First-principles data

Crystal, Symmetry, Case, Theory, Remark, Result
indium(III) arsenide, F-43m, "cleavage on the (100) plane, stepped cut, 6.11 × 6.11 Å cell", HSE06 on r²SCAN geometries, "not checked against measurements; the clean faces are a reconstruction, which may need heat to form; may depend on the slab's thickness", relaxed work of separation W_sep for the lowest-energy structure found with r2SCAN (both surfaces combined) 1.422 J/m²
LN, R3c, "cleavage on the (10-10) plane, LiNbO3-type structure, cleaved across a 1.13 Å interplanar gap, O-terminated on both faces", PBEsol on rescaled r²SCAN geometries, not checked against measurements; a lower magnetic state may have been missed; a lower structure may be missing; may depend on the slab's thickness, ideal work of separation to form two surfaces relaxed with (1×1) periodicity 2.21 J/m²